DFT results

Task: estimate the HSE06 + spin-orbit coupling result for electrons in ZnSnSbP (Cc).
Answer: (S²σ/τ)_max at room temperature subject to abs(S) ≥ 100 μV/K 7.2 ×10¹⁰ W/(m K² s) and (S²σ/τ)_max at T = 600 K subject to abs(S) ≥ 100 μV/K 52 ×10¹⁰ W/(m K² s)

Q: What does r²SCAN give for sodium indate (R$\bar{3}$m) (for T = 600 K)?
A: The κ$_{ph}$ ∥ a is 6.3 W/(m·K), the κ$_{lat}$ (b axis) is 6.3 W/(m·K) and the lattice thermal conductivity along the c axis is 2.5 W/(m·K).